Simulation summary

Crystal & Symmetry & Theory & Remark & Mean atomic volume [A^3/atom] \\
\hline
orthorhombic Ni$_2$LaAsN & Cmcm, #63 & SOGGA11 & doubtful: the cell isn't fully relaxed & 15.0 \\